According to r2SCAN+rVV10, amorphous Si0.86Ca0.08B0.06O0.28N1.07 (remark: a learned potential made the glass) has a density (d) of 2.886 g/cm³, a Young's modulus of elasticity of 194.948 GPa, a mean cationic coordination number ⟨CN⟩ of 4.115, a mean nearest-neighbour bond distance of 1.806 angstrom and a ΔE_form of -1.453 eV per atom.
According to a learned potential, amorphous SiO2-La2O3-MgO (molar ratio 62.9:25.8:11.3) has a mass per unit volume of 4.268 g/cm³, a number density of 69.242 atoms/nm³ and a mean cationic coordination number of 5.432.
At the r2SCAN+rVV10 level, amorphous Al2O3-Y2O3-SiO2-B2O3 (molar ratio 31.4:19:34.7:14.9) (remark: a learned potential made the glass) shows a density (d) of 3.336 g/cm³, a Young's modulus of elasticity of 95.699 GPa, a mean cationic coordination number ⟨CN⟩ of 4.605, a mean nearest-neighbour bond distance of 1.889 angstrom and a ΔE_form of -3.204 eV per atom.
At the r²SCAN level, amorphous Fe79B15C6 (remark: a learned potential made the glass) shows a density (d) of 7.357 g/cm³, a mean coordination number ⟨r⟩ of 12.04, a mean nearest-neighbour bond distance of 2.464 angstrom and a ΔE_form of 0.075 eV per atom.